## In2Sr3O5Se (#123)
SevenNet-0 (machine-learned potential) results
formation energy: -2.05 eV/atom

## GaZnAu2La (#119)
vdW-DF-cx results
remark: doubtful: it relaxed to a cell whose proportions differ from the given one's by over 8%
formation energy: -0.59 eV/atom

## PdBaGeSi2 (#107)
DFT-r2SCAN results
formation energy: -0.52 eV/atom

## Ga3InAsSb3 (#160)
DFT-HSE06 results
formation energy: -0.24 eV/atom

## TiHf2Te6 (#164)
r²SCAN+rVV10+SOC results
formation energy: -0.92 eV/atom

## ordered Hf0.25Zr0.75Ge (#8)
PET-OMAD-S (machine-learned potential) results
formation energy: -0.86 eV/atom

## Zn2Cd3S4Te (#44)
r²SCAN+SOC results
remark: doubtful: it includes the strain energy of another functional's geometry
formation energy: -0.78 eV/atom

## Cd2Pt (#225)
RPA@r²SCAN results
formation energy: -0.23 eV/atom

## AuPdCa (#74)
rev-vdW-DF2 results
remark: doubtful: it includes the strain energy of another functional's geometry
formation energy: -0.74 eV/atom

## ZnCuYLa (#99)
DFT-HSE06 results
formation energy: -0.27 eV/atom

## NiMg (#123)
DFT (LDA) results
formation energy: -0.13 eV/atom

## Hg4CdSe2STe2 (#8)
DFT-HSE06 results
formation energy: -0.34 eV/atom

## SrBaPCl (P3m1)
MS2 results
formation energy: -1.76 eV/atom

## AuTaTiC (#160)
DFT (LDA) results
remark: doubtful: it includes the strain energy of another functional's geometry
formation energy: -0.61 eV/atom

## BeC2 (#136)
r²SCAN+rVV10 results
formation energy: 0.73 eV/atom

## GaLiRbCsH6 (#156)
DFT-PBEsol results
formation energy: -0.22 eV/atom